{"formula": "m-HfO2", "case": "substitutional silicon impurity at the hafnium site neighboring a substitutional scandium impurity at the hafnium site (Si_Hf–Sc_Hf), charge 0, spin 1/2, about C1 symmetry, nucleus: O with 1 Si at 1.83 Å and 2 Hf at 2.11 Å, 2.48 Å from the atom with the most spin", "xc": "PBEsol on HSE06 geometries", "remark": "a lower, rearranged state exists", "isotropic part of the ¹⁷O hyperfine tensor [MHz]": -2.75, "A_dip(¹⁷O) (A∥ = A_iso + 2A_dip) [MHz]": -4.90, "CQ(¹⁷O) [MHz]": -2.54, "N↑ − N↓ in the atom's Voronoi cell [electrons]": 0.029}